{"formula": "Sc5Hf3", "sg": "Pmm2", "xc": "r²SCAN", "magnetisation [T]": 0.003, "spin polarisation at Fermi level [%]": 0.0}
{"formula": "KBaOsO4", "sg": "I4mm", "xc": "r²SCAN", "mean Bader charge (K) [e]": 0.83, "mean Bader charge (Ba) [e]": 1.57, "mean Bader charge (Os) [e]": 2.31, "mean Bader charge (O) [e]": -1.18}
{"formula": "SnI2O6F2", "sg": "P2_1", "xc": "r2SCAN+rVV10 shifted to the HSE06 gap", "refractive index at 589 nm (along b)": 1.87, "refractive index at 589 nm (at 43° from c)": 1.93, "refractive index at 589 nm (at 28° from a)": 2.07}
{"formula": "Pd3Ag5Au2", "sg": "P-1", "xc": "r²SCAN", "plasma frequency [eV]": 5.65, "rms Fermi velocity [×10⁵ m/s]": 8.47, "resistivity times mean free path [×10⁻¹⁶ Ω m²]": 13.7, "lowest plasma frequency [eV]": 5.32, "highest plasma frequency [eV]": 5.93, "resistivity times mean free path along best axis [×10⁻¹⁶ Ω m²]": 12.6}